Calculated properties

Q: What does PBE give for monoclinic PbGe3Se4 (#8) (remark: doubtful: it includes the strain energy of another functional's geometry)?
A: The formation energy per atom is -0.28 eV/atom.

Task: estimate the BLYP result for trigonal Al7Zr10 (#162) (remark: doubtful: it includes the strain energy of another functional's geometry).
Answer: formation energy per atom -0.34 eV/atom